Calculated properties

InAu2PtSr (Imm2, #44) / r2SCAN / imaginary part of the interband dielectric function at 3 eV: 7.9 / imaginary part of the interband dielectric function at 5 eV: 5.0
La3YAl8 (P3m1) / r2SCAN / imaginary part of the interband dielectric function at 0.5 eV: 80 / imaginary part of the interband dielectric function at 0.75 eV: 48 / imaginary part of the interband dielectric function at 1 eV: 40 / imaginary part of the interband dielectric function at 1.25 eV: 33 / imaginary part of the interband dielectric function at 1.5 eV: 31 / imaginary part of the interband dielectric function at 2 eV: 30
PtPd3LaB (P6/mmm, #191) / r2SCAN / imaginary part of the interband dielectric function at 0.5 eV: 46 / imaginary part of the interband dielectric function at 0.75 eV: 30 / imaginary part of the interband dielectric function at 1 eV: 29 / imaginary part of the interband dielectric function at 1.25 eV: 34 / imaginary part of the interband dielectric function at 1.5 eV: 28 / imaginary part of the interband dielectric function at 2 eV: 22
GaNi2Y (Pmma, #51) / r2SCAN / imaginary part of the interband dielectric function at 0.5 eV: 78 / imaginary part of the interband dielectric function at 0.75 eV: 57 / imaginary part of the interband dielectric function at 1 eV: 45 / imaginary part of the interband dielectric function at 1.25 eV: 31 / imaginary part of the interband dielectric function at 1.5 eV: 26 / imaginary part of the interband dielectric function at 2 eV: 15
YbCuGe (P63/mmc) / r2SCAN / imaginary part of the interband dielectric function at 0.5 eV: 45 / imaginary part of the interband dielectric function at 0.75 eV: 27 / imaginary part of the interband dielectric function at 1 eV: 19 / imaginary part of the interband dielectric function at 1.25 eV: 40 / imaginary part of the interband dielectric function at 1.5 eV: 33 / imaginary part of the interband dielectric function at 2 eV: 15
GaRhTi2 (P4/mmm, #123) / r2SCAN / imaginary part of the interband dielectric function at 3 eV: 13 / imaginary part of the interband dielectric function at 5 eV: 11
AgRh5Ca2Si2 (P4/mbm, #127) / r2SCAN / imaginary part of the interband dielectric function at 0.5 eV: 43 / imaginary part of the interband dielectric function at 0.75 eV: 32 / imaginary part of the interband dielectric function at 1 eV: 20 / imaginary part of the interband dielectric function at 1.25 eV: 25 / imaginary part of the interband dielectric function at 1.5 eV: 20 / imaginary part of the interband dielectric function at 2 eV: 21
Ag5Au6Ga (Immm) / r2SCAN / imaginary part of the interband dielectric function at 3 eV: 6.6 / imaginary part of the interband dielectric function at 5 eV: 4.4
Bi2Ag2Ca (Cmcm, #63) / r2SCAN+rVV10 / imaginary part of the interband dielectric function at 0.5 eV: 87 / imaginary part of the interband dielectric function at 0.75 eV: 52 / imaginary part of the interband dielectric function at 1 eV: 33 / imaginary part of the interband dielectric function at 1.25 eV: 19 / imaginary part of the interband dielectric function at 1.5 eV: 12 / imaginary part of the interband dielectric function at 2 eV: 8.0
LaAg (Pnma) / r2SCAN / imaginary part of the interband dielectric function at 3 eV: 6.7 / imaginary part of the interband dielectric function at 5 eV: 3.5
GaAuCr4C2 (P-6m2, #187) / r2SCAN / imaginary part of the interband dielectric function at 3 eV: 13 / imaginary part of the interband dielectric function at 5 eV: 12
Sn7Pt2La3 (Cmmm, #65) / r2SCAN / imaginary part of the interband dielectric function at 0.5 eV: 45 / imaginary part of the interband dielectric function at 0.75 eV: 40 / imaginary part of the interband dielectric function at 1 eV: 35 / imaginary part of the interband dielectric function at 1.25 eV: 37 / imaginary part of the interband dielectric function at 1.5 eV: 32 / imaginary part of the interband dielectric function at 2 eV: 22
Al4Au5 (Immm, #71) / r2SCAN / imaginary part of the interband dielectric function at 0.5 eV: 72 / imaginary part of the interband dielectric function at 0.75 eV: 53 / imaginary part of the interband dielectric function at 1 eV: 49 / imaginary part of the interband dielectric function at 1.25 eV: 46 / imaginary part of the interband dielectric function at 1.5 eV: 44 / imaginary part of the interband dielectric function at 2 eV: 29
Pt2MgO6 (P-31m, #162) / r2SCAN / imaginary part of the interband dielectric function at 0.5 eV: 25 / imaginary part of the interband dielectric function at 0.75 eV: 14 / imaginary part of the interband dielectric function at 1 eV: 5.5 / imaginary part of the interband dielectric function at 1.25 eV: 1.4 / imaginary part of the interband dielectric function at 1.5 eV: 1.1 / imaginary part of the interband dielectric function at 2 eV: 2.4
PtNdSi (I4_1md, #109) / r2SCAN / imaginary part of the interband dielectric function at 3 eV: 7.7 / imaginary part of the interband dielectric function at 5 eV: 9.2
SnZnRhCo (F-43m, #216) / r2SCAN / imaginary part of the interband dielectric function at 3 eV: 7.1 / imaginary part of the interband dielectric function at 5 eV: 9.6
Ta4GaGeC2 (P-6m2) / r2SCAN / imaginary part of the interband dielectric function at 0.5 eV: 38 / imaginary part of the interband dielectric function at 0.75 eV: 36 / imaginary part of the interband dielectric function at 1 eV: 44 / imaginary part of the interband dielectric function at 1.25 eV: 36 / imaginary part of the interband dielectric function at 1.5 eV: 24 / imaginary part of the interband dielectric function at 2 eV: 17
Pt5Ca2P2 (P4/mmm, #123) / r2SCAN / imaginary part of the interband dielectric function at 3 eV: 13 / imaginary part of the interband dielectric function at 5 eV: 6.4
SnPtMgCa (Amm2, #38) / r2SCAN / imaginary part of the interband dielectric function at 3 eV: 15 / imaginary part of the interband dielectric function at 5 eV: 5.1
YbOs2P2 (I4/mmm) / r2SCAN / imaginary part of the interband dielectric function at 3 eV: 12 / imaginary part of the interband dielectric function at 5 eV: 9.8
Ca2Mg2Al15 (R-3m) / r2SCAN / imaginary part of the interband dielectric function at 3 eV: 10 / imaginary part of the interband dielectric function at 5 eV: 2.7
FeMoV2 (P4/mmm, #123) / r2SCAN / imaginary part of the interband dielectric function at 3 eV: 25 / imaginary part of the interband dielectric function at 5 eV: 11
AuPd3Y2Si4 (P-4m2, #115) / r2SCAN / imaginary part of the interband dielectric function at 3 eV: 11 / imaginary part of the interband dielectric function at 5 eV: 7.4
Au2AgTe4 (I4_1/a, #88) / r2SCAN+rVV10 / imaginary part of the interband dielectric function at 3 eV: 10 / imaginary part of the interband dielectric function at 5 eV: 7.9
Ag2CuPt (Pmm2, #25) / r2SCAN / imaginary part of the interband dielectric function at 3 eV: 9.6 / imaginary part of the interband dielectric function at 5 eV: 4.8
ZrTiZnIn (P4mm) / r2SCAN / imaginary part of the interband dielectric function at 3 eV: 13 / imaginary part of the interband dielectric function at 5 eV: 13
Cd2Cu9Ca (P4/mbm, #127) / r2SCAN / imaginary part of the interband dielectric function at 3 eV: 8.2 / imaginary part of the interband dielectric function at 5 eV: 4.4
Pd4SrSbP2 (P4/mmm, #123) / r2SCAN / imaginary part of the interband dielectric function at 3 eV: 8.8 / imaginary part of the interband dielectric function at 5 eV: 6.1
Mn6Mg4KO15 (Im-3m, #229) / r2SCAN+U / imaginary part of the interband dielectric function at 3 eV: 2.3 / imaginary part of the interband dielectric function at 5 eV: 6.9
MoNbTa2 (Fm-3m, #225) / r2SCAN / imaginary part of the interband dielectric function at 3 eV: 19 / imaginary part of the interband dielectric function at 5 eV: 20
RhFeMg (P4/nmm, #129) / r2SCAN / imaginary part of the interband dielectric function at 3 eV: 16 / imaginary part of the interband dielectric function at 5 eV: 6.4
Mn2ZrSi2 (I4/mmm, #139) / r2SCAN / imaginary part of the interband dielectric function at 0.5 eV: 46 / imaginary part of the interband dielectric function at 0.75 eV: 34 / imaginary part of the interband dielectric function at 1 eV: 25 / imaginary part of the interband dielectric function at 1.25 eV: 22 / imaginary part of the interband dielectric function at 1.5 eV: 20 / imaginary part of the interband dielectric function at 2 eV: 21